DFT results

Task: estimate the AM05 result for Vac(Ta)^{0} in ZrTa2Ir9 (P4/mmm) (relative to the pure elements, supercell of 24 atoms) (remark: doubtful: it includes the strain energy of another functional's geometry).
Answer: E_form 6.09 eV

Q: What does DFT (PBEsol) give for a neutral Zn interstitial in Hg2Zn3S4Se (I-4m2) (30-atom cell, from the pure elements)?
A: The E_form is 1.79 eV.

Q: What does rVV10 give for Hf(i)^{0} in Hf3TaSe8 (P-3m1) (relative to the pure elements, supercell of 36 atoms)?
A: The E_form is -1.13 eV.

Q: What does DFT (PBEsol) give for a neutral Pb vacancy (site 2 of 4) in Mg3Pb5S8 (Amm2) (32-atom cell, from the pure elements) (remark: doubtful)?
A: The E_form is 1.83 eV.